DFT results

Zn5S2Se2Te [I-4m2, No. 119], Al at the Zn position (Al_Zn) (next to 4 S), doped with 20% aluminum; r²SCAN; theoretical maximum bandgap in the neighbourhood of the Fermi energy: 1.378 eV; theoretical energy gap between occupied and unoccupied states: 0.000 eV